crystal  symmetry  system  method  remark  result
UFeGa5  P4/mmm  -  AM05  doubtful: it includes the strain energy of another functional's geometry  E_form -0.28 eV atom⁻¹
Cd1 Mg1 Se3 Zn1  P6_3mc  under 3 GPa  DFT-PBEsol  -  direction-averaged hole mass m_h (harmonic mean) 0.334 m_e; median energy of optical transitions 5.375 eV